Task: estimate the PBEsol result for the (010) surface of Hf2ZrIn3 [Cmmm] (6.6 Å film).
Answer: surface energy 1.53 J/m²

Task: estimate the PBEsol result for the (001) facet of LaCaSe$_{2}$ [I4$_{1}$/amd, tetragonal] (14.8 Å film).
Answer: surface energy 0.51 J/m²

Q: What does SevenNet-0 (machine-learned potential) give for the (100) facet of CoSrSi [P4/nmm, tetragonal] (9.7 Å film)?
A: The surface energy is 0.80 J/m².

Task: estimate the r2SCAN+SOC result for the (11$\bar{2}$0) facet of Mo$_{2}$VTiN$_{4}$ [P$\bar{6}$m2, hexagonal] (5.6 Å film).
Answer: surface energy 2.67 J/m²

Task: estimate the SevenNet-l3i5 (machine-learned potential) result for the (010) facet of Zr$_{3}$HfS$_{6}$ [C2/m, monoclinic] (10.7 Å film).
Answer: surface energy 0.47 J/m²

Task: estimate the vdW-DF2 result for the (010) facet of CoNbAs [Pnma, orthorhombic] (5.6 Å film) (remark: doubtful: it includes the strain energy of another functional's geometry).
Answer: surface energy 1.35 J/m²

Task: estimate the HISS result for the (10$\bar{1}$0) facet of MnTl$_{2}$GeCl$_{6}$ [R$\bar{3}$, rhombohedral] (8.3 Å film) (remark: not the ground state; doubtful: it includes the strain energy of another functional's geometry).
Answer: surface energy 0.06 J/m²

Task: estimate the PBEsol result for the (110) facet of zirconium [Fm$\bar{3}$m, cubic] (7.9 Å film).
Answer: surface energy 1.82 J/m²
When Zr (α (hcp), P63/mmc) is measured, the mean surface energy is 1.9 J/m².